Simulation summary

ordered PbSe₀.₅Te₀.₅, freestanding sheet by rMS-RPBEl (remark: doubtful) -> electron affinity 3.19 eV
HfSn₂S₆, freestanding sheet, ε_biax = +4.8% in plane by r2SCAN -> electron affinity 5.78 eV
Hg₆TeS₃Se₂, freestanding sheet by PBEsol (remark: doubtful) -> electron affinity 4.88 eV
BiSbSeTe₂, freestanding sheet by PBEsol (remark: doubtful) -> electron affinity 4.79 eV
ordered In₀.₇₅Ga₀.₂₅Te, freestanding sheet, uniaxial Δa/a0 = -0.75%, with a the shortest lattice vector by r2SCAN (remark: doubtful) -> electron affinity 3.94 eV
ordered GaTe₀.₂₅Se₀.₂₅S₀.₅, freestanding sheet, uniaxial Δa/a0 = +0.75%, with a the shortest lattice vector by PBEsol (remark: doubtful) -> electron affinity 4.13 eV
WCrO₆, freestanding sheet by HSE06 (remark: doubtful) -> electron affinity 8.11 eV
SnSSe, freestanding sheet by LDA+SOC (remark: doubtful) -> electron affinity 5.69 eV